Computed values

| formula | space group | theory | remark | elastic constant C44 [GPa] | Poisson's ratio (Hill average) | longitudinal speed of sound in a polycrystal [km/s] | transverse speed of sound in a polycrystal [km/s] | elastic Debye temperature [K] |
|---|---|---|---|---|---|---|---|---|
| AlInScN3 | P3m1 | PET-OMat-S (machine-learned potential) | - | 97.12 | 0.260 | 7.674 | 4.372 | 650.7 |
| RhMg2 | I4/mcm | SevenNet-l3i5 (machine-learned potential) | - | 21.20 | 0.360 | 4.686 | 2.194 | 277.8 |
| Cu2IrFe | P4mm | PET-OMat-S (machine-learned potential) | not the ground state | 124.6 | 0.175 | 4.300 | 2.698 | 383.3 |
| Ga2Au3Dy | P6/mmm | MACE-MPA-0 (machine-learned potential) | - | 25.99 | 0.361 | 3.195 | 1.491 | 184.9 |
| PtIrW2 | P4/mmm | PET-OMAD-S (machine-learned potential) | - | 207.7 | 0.267 | 5.187 | 2.925 | 393.8 |
| chalcopyrite BeGeN2 | - | MACE-MPA-0 (machine-learned potential) | - | 203.9 | 0.207 | 9.001 | 5.470 | 850.7 |
| RhIrNb2 | P4/mmm | SevenNet-0 (machine-learned potential) | - | 59.69 | 0.409 | 4.920 | 1.928 | 257.4 |
| CuAgBa2Sb2 | P-6m2 | MACE-MPA-0 (machine-learned potential) | - | 26.93 | 0.242 | 3.470 | 2.025 | 213.9 |